* Y6P2Sb3As (Cm): PBEsol energy of formation -1.40 eV per atom
* Nb6Ta5Ti (Immm): MACE-MPA-0 (machine-learned potential) energy of formation 0.01 eV per atom
* AgInGa2 (P4/mmm), gold replacing silver (Au_Ag), 1 of 8 replaced: r2SCAN+SOC substitution energy -0.44 eV
* Sn2SSeTe2 (C2/m), neutral antisite selenium on the tin sublattice (Se_Sn) (next to 2 S, 2 Se and 2 Te), 36-atom supercell, referenced to the pure elements: HSE06 (remark: doubtful: it includes the strain energy of another functional's geometry) defect formation energy 2.07 eV
* MgHf5N6 (C2/m): PET-OMAD-S (machine-learned potential) lowest optical phonon at the zone centre (negative if imaginary) 127.6 cm⁻¹
* Sc5RuPd4 (P4/mmm): BEEF-vdW (remark: doubtful: it includes the strain energy of another functional's geometry) energy of formation -0.83 eV per atom
* LaRhPdGa2 (P4/nmm), neutral rhodium monovacancy (V_Rh), 30-atom host supercell: rev-vdW-DF2 density of states within about 0.4 eV of the Fermi level 0.580 states/eV per atom
* Hf2CoAl8 (Cmmm), Pb substituting for Al (site 1 of 3), 1 in 24: MACE-MPA-0 (machine-learned potential) substitution energy 1.77 eV
* Mn2Ir2Ni5 (C2/m): PBEsol+DMFT largest lasting moment of a d shell in the paramagnet 3.326 μB, largest instantaneous moment of a d shell 3.547 μB
* Co2Pt2Ni3 (C2/m), (100) face, d_slab = 12.0 Å: PET-OMat-S (machine-learned potential) surface energy 2.35 J/m²
* Be2Zr (P6/mmm), (10-11) face, d_slab = 9.2 Å: PET-OMAD-S (machine-learned potential) (remark: doubtful: the cells may differ in a second way, such as a distortion that only some of them made, so their differences needn't come from the stated change) surface energy 1.63 J/m²
* SrPtCuAl5 (Imm2), (010) face, d_slab = 10.9 Å: HSE06 (remark: doubtful: it includes the strain energy of another functional's geometry) surface energy 1.30 J/m²
* In3Ga2P4Sb (Cm), (010) face, d_slab = 4.1 Å: r²SCAN ionization potential 5.55 eV
* HgZn4S2Te3 (Cm), (010) surface, 6.2 Å film: PBEsol ionization potential 5.37 eV
* Al2PAs (R-3m), antimony replacing arsenic (Sb_As), with 25% antimony: r²SCAN density of states within about 0.4 eV of the Fermi level 0.247 states/eV per atom
* K2CdSnS4 (I-42m), (001) surface, 13.4 Å film: HSE06 calculated band gap 1.14 eV [measured: bulk K2CdSnS4 (monoclinic): band gap 2.2 eV]
* LaYNb2O8 (I-4): SevenNet-l3i5 (machine-learned potential) (remark: doubtful: the cell and its end members may not have kept one structure) energy of mixing from LaNbO4 and YNbO4 in the I41/a structure 10.03 meV/atom
* MgHgZn2S4 (R3m), (11-20) face, d_slab = 3.9 Å: LDA (remark: doubtful: it includes the strain energy of another functional's geometry) surface energy 0.50 J/m²
* Mg4Rh7As6 (Im-3m), neutral rhodium monovacancy (V_Rh) (4-fold site), 34-atom supercell, referenced to the pure elements: LDA (remark: doubtful: it includes the strain energy of another functional's geometry) defect formation energy 1.53 eV
* Mg4CuGa (C2/c): SG4 calculated band gap 0.00 eV
* TaIrCo (P63/mmc), (10-10) face, d_slab = 14.6 Å: r²SCAN work function 3.78 eV
* Zn8BS9 (Cm), closely spaced impurity pair: HSEsol calculated widest gap near the Fermi level 2.760 eV, calculated gap between filled and empty levels 0.111 eV
* Ba3Ti2MnO9 (P-3m1), neutral lithium interstitial (Li_i), 45-atom supercell, referenced to the pure elements: vdW-DF2 (remark: doubtful: it includes the strain energy of another functional's geometry) defect formation energy 1.06 eV
* CuSn4 (P4/nbm): LDA density of states within about 0.2 eV of the Fermi level 0.404 states/eV per atom